Calculated properties

ωB97M-V//ωB97X-D3(BJ) run on gas-phase dissociation RuMeCl2⁺ → RuMeCl + Cl⁺ (remark: not checked against measurements; a ground state's spin is unsure) finished: dissociation energy at 0 K = 7.36 eV
ωB97M-V//ωB97X-D3(BJ) run on the gas-phase dissociation InCl3(OH2)⁺ → InCl3 + H2O⁺ (remark: not checked against measurements) finished: dissociation energy at 0 K = 2.96 eV
ωB97M-V//ωB97X-D3(BJ) run on the gas-phase dissociation MoCl3I⁻ → MoCl2I⁻ + Cl (remark: not checked against measurements) finished: dissociation energy at 0 K = 3.63 eV
ωB97M-V//ωB97X-D3(BJ) run on the gas-phase dissociation GeMe(OH)3⁺ → Ge(OH)3⁺ + CH3 (remark: not checked against measurements) finished: dissociation energy at 0 K = 0.98 eV
ωB97M-V//ωB97X-D3(BJ) run on gas-phase dissociation SnMeF2⁺ → SnF2⁺ + CH3 (remark: not checked against measurements) finished: dissociation energy at 0 K = 3.47 eV
ωB97M-V//ωB97X-D3(BJ) run on the gas-phase dissociation Fe(NO)⁻ → Fe⁻ + NO (remark: not checked against measurements; spin-contaminated) finished: dissociation energy at 0 K = 2.12 eV
ωB97M-V//ωB97X-D3(BJ) run on gas-phase dissociation SiCl3(NMe2)⁺ → SiCl3 + NMe2⁺ (remark: not checked against measurements; a ground state's spin is unsure; the ion is taken intact, though it has a lower isomer) finished: dissociation energy at 0 K = 4.47 eV
ωB97M-V//ωB97X-D3(BJ) run on the gas-phase dissociation SbI2⁻ → SbI⁻ + I (remark: not checked against measurements; a ground state's spin is unsure) finished: dissociation energy at 0 K = 2.35 eV
ωB97M-V//ωB97X-D3(BJ) run on gas-phase dissociation SnCl(OEt)⁻ → Sn(OEt)⁻ + Cl (remark: not checked against measurements) finished: dissociation energy at 0 K = 4.35 eV
ωB97M-V//ωB97X-D3(BJ) run on the gas-phase dissociation PO⁺ → P⁺ + O (remark: not checked against measurements) finished: dissociation energy at 0 K = 8.18 eV
ωB97M-V//ωB97X-D3(BJ) run on gas-phase cleavage of the parent ion SnF4⁺ into the fragment ion SnF3⁺ and atomic F (remark: not checked against measurements) finished: dissociation energy at 0 K = 0.63 eV
ωB97M-V//ωB97X-D3(BJ) run on gas-phase dissociation c-C4H2F4⁻ → C4HF4 (SMILES FC1(F)[C]=CC1(F)F) + H⁻, parent molecule: 3,3,4,4-tetrafluorocyclobutene (remark: not checked against measurements) finished: dissociation energy at 0 K = 4.28 eV